r2SCAN with spin–orbit coupling predicts that negative charge carriers (e⁻) in Ta4Sr5O15 in P-3c1 has a Seebeck coefficient at 900 K (doping 1e+18 per cm³) of -727 μV/K, a Seebeck coefficient at 900 K (doping 1e+19 per cm³) of -529 μV/K, a Seebeck coefficient at 900 K (doping 1e+20 per cm³) of -335 μV/K and a Seebeck coefficient at 900 K (doping 1e+21 per cm³) of -169 μV/K. HSE06 with spin–orbit coupling gives electrons in ThGa2 in P6/mmm a Seebeck coefficient at 900 K (doping 1e+18 per cm³) of -80 μV/K, a Seebeck coefficient at 900 K (doping 1e+19 per cm³) of -80 μV/K, a Seebeck coefficient at 900 K (doping 1e+20 per cm³) of -81 μV/K and a Seebeck coefficient at 900 K (doping 1e+21 per cm³) of -74 μV/K. r2SCAN with spin–orbit coupling predicts that negative charge carriers (e⁻) in Na6Ge2S7 in C2/c has a Seebeck coefficient at 900 K (doping 1e+21 per cm³) of -45 μV/K. r2SCAN with spin–orbit coupling gives positive charge carriers (holes) in Ba3Li4Sb4 in Immm (remark: The undoped crystal's own electrons and holes change the coefficient by 10 μV/K or more up to 10²⁰ per cm³ at 300 K, up to 10²⁰ at 600 K and up to 10²⁰ at 900 K, and the second set's often at heavier doping and lower temperature too. Those values, of which some even have their sign reversed, hang on the overlap, and on giving electrons and holes the same relaxation time. r2SCAN can close a real gap. HSE06 gives these bands a gap of 0.02 eV) a Seebeck coefficient at 900 K (doping 1e+19 per cm³) of 0 μV/K. r2SCAN with spin–orbit coupling predicts that positive charge carriers (holes) in MgBi2Se4 in R-3m (remark: The undoped crystal's own electrons and holes change the coefficient by 10 μV/K or more up to 10¹⁸ per cm³ at 600 K and up to 10¹⁹ at 900 K, and the second set's often at heavier doping and lower temperature too. Those values, of which some even have their sign reversed, hang on the gap, and on giving electrons and holes the same relaxation time. r2SCAN usually makes a gap too narrow. HSE06 gives these bands a gap of 0.51 eV) has a Seebeck coefficient at 900 K (doping 1e+21 per cm³) of 137 μV/K. HSE06 with spin–orbit coupling predicts that positive charge carriers (holes) in PbCs2Cl6 in Fm-3m has a Seebeck coefficient at 900 K (doping 1e+18 per cm³) of 891 μV/K, a Seebeck coefficient at 900 K (doping 1e+19 per cm³) of 693 μV/K, a Seebeck coefficient at 900 K (doping 1e+20 per cm³) of 494 μV/K and a Seebeck coefficient at 900 K (doping 1e+21 per cm³) of 298 μV/K. r2SCAN with spin–orbit coupling gives negative charge carriers (e⁻) in InSbTe2 in R3m (remark: The undoped crystal's own electrons and holes change the coefficient by 10 μV/K or more up to 10²⁰ per cm³ at 300 K, up to 10²⁰ at 600 K and up to 10²⁰ at 900 K, and the second set's often at heavier doping and lower temperature too. Those values, of which some even have their sign reversed, hang on the overlap, and on giving electrons and holes the same relaxation time. r2SCAN can close a real gap. HSE06 gives these bands no gap) a Seebeck coefficient at 900 K (doping 1e+18 per cm³) of 0 μV/K and a Seebeck coefficient at 900 K (doping 1e+19 per cm³) of -5 μV/K. HSE06 with spin–orbit coupling predicts that negative charge carriers (e⁻) in α-Bi2Te3 has a Seebeck coefficient at 900 K (doping 1e+18 per cm³) of 4 μV/K. HSE06 with spin–orbit coupling predicts that holes in Bi4Te3Se3 in R3m has a Seebeck coefficient at 900 K (doping 1e+18 per cm³) of -7 μV/K and a Seebeck coefficient at 900 K (doping 1e+19 per cm³) of 35 μV/K. r2SCAN with spin–orbit coupling gives electrons in Sn5Se7 in C2/m (remark: The undoped crystal's own electrons and holes change the coefficient by 10 μV/K or more up to 10²¹ per cm³ at 300 K, up to 10²¹ at 600 K and up to 10²¹ at 900 K, and the second set's often at heavier doping and lower temperature too. Those values, of which some even have their sign reversed, hang on the overlap, and on giving electrons and holes the same relaxation time. r2SCAN can close a real gap. HSE06 gives these bands no gap) a Seebeck coefficient at 900 K (doping 1e+18 per cm³) of 3 μV/K, a Seebeck coefficient at 900 K (doping 1e+19 per cm³) of 3 μV/K and a Seebeck coefficient at 900 K (doping 1e+20 per cm³) of 0 μV/K. HSE06 with spin–orbit coupling gives positive charge carriers (holes) in ZnCu2SiSe2S2 in Fmm2 a Seebeck coefficient at 900 K (doping 1e+18 per cm³) of 732 μV/K, a Seebeck coefficient at 900 K (doping 1e+19 per cm³) of 534 μV/K, a Seebeck coefficient at 900 K (doping 1e+20 per cm³) of 341 μV/K and a Seebeck coefficient at 900 K (doping 1e+21 per cm³) of 170 μV/K. HSE06 with spin–orbit coupling predicts that negative charge carriers (e⁻) in Sb4SiTe7 in P-3m1 has a Seebeck coefficient at 900 K (doping 1e+18 per cm³) of 54 μV/K, a Seebeck coefficient at 900 K (doping 1e+19 per cm³) of -22 μV/K and a Seebeck coefficient at 900 K (doping 1e+20 per cm³) of -172 μV/K. HSE06 with spin–orbit coupling gives positive charge carriers (holes) in NiMgO3 in R-3 (remark: The holes are so heavy that they may hop rather than move in bands, which the calculation assumes) a Seebeck coefficient at 900 K (doping 1e+18 per cm³) of 931 μV/K, a Seebeck coefficient at 900 K (doping 1e+19 per cm³) of 733 μV/K, a Seebeck coefficient at 900 K (doping 1e+20 per cm³) of 534 μV/K and a Seebeck coefficient at 900 K (doping 1e+21 per cm³) of 335 μV/K. r2SCAN with spin–orbit coupling gives positive charge carriers (holes) in Ir4Si5 in P2_1/m (remark: The undoped crystal's own electrons and holes change the coefficient by 10 μV/K or more up to 10²¹ per cm³ at 300 K, up to 10²¹ at 600 K and up to 10²¹ at 900 K, and the second set's often at heavier doping and lower temperature too. Those values, of which some even have their sign reversed, hang on the overlap, and on giving electrons and holes the same relaxation time. HSE06 gives these bands no gap) a Seebeck coefficient at 900 K (doping 1e+18 per cm³) of -3 μV/K, a Seebeck coefficient at 900 K (doping 1e+19 per cm³) of -3 μV/K and a Seebeck coefficient at 900 K (doping 1e+21 per cm³) of -5 μV/K. HSE06 with spin–orbit coupling predicts that negative charge carriers (e⁻) in EuGe2-type BaSi2 has a Seebeck coefficient at 900 K (doping 1e+18 per cm³) of -7 μV/K, a Seebeck coefficient at 900 K (doping 1e+19 per cm³) of -7 μV/K, a Seebeck coefficient at 900 K (doping 1e+20 per cm³) of -8 μV/K and a Seebeck coefficient at 900 K (doping 1e+21 per cm³) of -14 μV/K. HSE06 with spin–orbit coupling predicts that electrons in ZnS in P3m1 has a Seebeck coefficient at 900 K (doping 1e+18 per cm³) of -431 μV/K, a Seebeck coefficient at 900 K (doping 1e+19 per cm³) of -239 μV/K and a Seebeck coefficient at 900 K (doping 1e+20 per cm³) of -90 μV/K.